Q: What does GGA-PBE give for a sheet of Hf2Zr2SeS3Te4 (remark: doubtful: it includes the strain energy of another functional's geometry)?
A: The E_mix (reference: HfZrSe2Te2 and HfZrS2Te2 sheets of the same type) is 0.864 meV/atom.